First-principles data

Task: estimate the HSE06 result for Zn3LiRb4F12 in Im-3m.
Answer: theoretical band gap 0.0 eV

Task: estimate the r²SCAN+rVV10 result for La4N2Te2S in C2/m.
Answer: La 5d electron count per atom (filled states) 1.7, centre of gravity of the occupied La 5d states with respect to the top of the valence band -2.45 eV, La 4f electron count per atom (filled states) 0.2, centre of gravity of the occupied La 4f states with respect to the top of the valence band -1.34 eV, N 2p electron count per atom (filled states) 3.8 and centre of gravity of the occupied N 2p states with respect to the top of the valence band -1.49 eV

Q: What does r²SCAN+rVV10 give for NpNaK2Br8 in P2/m?
A: The formation enthalpy is -1.6 eV per atom.

Q: What does r²SCAN give for Mg3AgAu2 in P-3m1?
A: The Ag 4d electron count per atom (filled states) is 9.9, the centroid of the occupied Ag 4d PDOS (E_F = 0) is -5.43 eV, the Au 5d electron count per atom (filled states) is 9.8 and the centroid of the occupied Au 5d PDOS (E_F = 0) is -5.08 eV.